r²SCAN+rVV10 on rescaled r²SCAN geometries run on hexagonal Pd2Si (space group P-62m, No. 189), V_Pd–C complex, the lowest of the inequivalent Pd sites, C next to 2 Si and 2 Pd, including the vacancy's formation, C taken from CH4 with release of H2, removed Pd referred to the pure element (remark: not checked against measurements) finished: solution energy without ZPE correction = 5.21 eV, dissolution energy with r2SCAN zero-point correction = 4.63 eV
LAK on r²SCAN geometries run on amorphous indium-zinc oxide (2:1 In:Zn), O atom (bonded to 2 In and 2 Zn; 2.89 Å from the defect) at interstitial H (charge -1; as H on metal; nearest metals Zn at 1.6 Å, Zn at 1.8 Å, Zn at 2.9 Å, In at 2.9 Å and In at 3.1 Å) (remark: such values missed their lab check; a learned potential made the glass; usually not the lowest form at this charge) finished: ¹⁷O C_Q = 1.59 MHz